Calculated properties

r2SCAN+rVV10 predicts that hexagonal Ba2LaN2 (space group P63/mmc) (remark: the magnetic order is undecided) has a net moment of 0.05 μB/atom. DFT (PBE) gives tetragonal calcium lanthanum sulfide (space group I-42d) a net moment of 0.00 μB/atom. r2SCAN meta-GGA predicts that rhombohedral GaCr3S6 (space group R3) has a net moment of 0.90 μB/atom. r2SCAN meta-GGA predicts that CdPtF6 (space group R-3) has a net moment of 0.00 μB/atom. r2SCAN+U predicts that monoclinic CrNbCl2F4 (space group C2/c) has a net moment of 0.12 μB/atom. DFT (PBE) gives rhombohedral Tm3NiGe5 (space group R32) (remark: 4f moments left out) a net moment of 0.00 μB/atom. DFT (PBE) gives tetragonal UScCoIr5 (space group P4/mmm) a net moment of 0.00 μB/atom. r2SCAN+rVV10 predicts that tetragonal RaCdSnTe4 (space group I-4) has a net moment of 0.00 μB/atom. r2SCAN+U predicts that Fe3F8 (space group C2/m) has a net moment of 0.55 μB/atom. DFT (PBE) predicts that orthorhombic Cs2Pt2CrS4 (space group Cmcm) has a net moment of 0.00 μB/atom. r2SCAN+rVV10 predicts that cubic Gd3CBr3 (space group I4132) has a net moment of 0.00 μB/atom. r2SCAN meta-GGA predicts that TlGa(SeO4)2 (space group P321) has a net moment of 0.00 μB/atom. DFT (PBE) predicts that hexagonal ReNi (space group P-6m2) has a net moment of 0.00 μB/atom. r2SCAN+rVV10 gives tetragonal GdBiCuO4 (space group I4mm) a net moment of 0.00 μB/atom. r2SCAN+D4 gives tetragonal lutetium molybdate (space group P-4) a net moment of 0.00 μB/atom. r2SCAN+D4 predicts that monoclinic BiBrF8 (space group P2/c) has a net moment of 0.00 μB/atom.